PBEsol on r²SCAN geometries run on cubic titanium(III) nitride (Fm-3m, no. 225), vacancy-mediated Zn diffusion, on N's site, paired with a vacancy of N (remark: not checked against measurements) finished: solute–vacancy binding energy (positive = attractive) = -0.04 eV
PBEsol on r²SCAN geometries run on tetragonal titanium trialuminide (I4/mmm, no. 139), vacancy-mediated Pd diffusion, on Al's site, paired with a vacancy of Al (remark: not checked against measurements; the host rearranges differently round the pair and the lone vacancy) finished: solute–vacancy binding energy (positive = attractive) = 0.39 eV
optB86b-vdW on r²SCAN geometries run on cubic ruthenium monoaluminide (Pm-3m, no. 221), vacancy-mediated Cu diffusion, on Ru's site, paired with a vacancy of Ru (remark: not checked against measurements) finished: solute–vacancy binding energy (positive = attractive) = 0.20 eV
PBEsol on r²SCAN geometries run on hexagonal tungsten monocarbide (P-6m2, no. 187), vacancy-mediated Na diffusion, on W's site, paired with a vacancy of W (remark: not checked against measurements; may not be converged with the cell's size) finished: solute–vacancy binding energy (positive = attractive) = 1.10 eV
PBEsol on r²SCAN geometries run on TiSi2 (Fddd), Pt migration by the vacancy mechanism, on Si's site, paired with a vacancy of Si, axes a < b < c (remark: not checked against measurements) finished: solute–vacancy binding energy (positive = attractive) = 0.95 eV
RPBE on r²SCAN geometries run on cubic nickel monoaluminide (Pm-3m, no. 221), vacancy-mediated Ti diffusion, on Ni's site, paired with a vacancy of Ni (remark: not checked against measurements) finished: solute–vacancy binding energy (positive = attractive) = 0.16 eV